Calculated properties

With HSE06+D3, we obtain for ScSiSe3 (R-3) (+1.5% biaxial strain in the (0001) plane) a volume of 25 Å³/atom.